hexagonal KZnSb [P63/mmc] was studied in r2SCAN, where its heat of formation equals -0.52 eV atom⁻¹.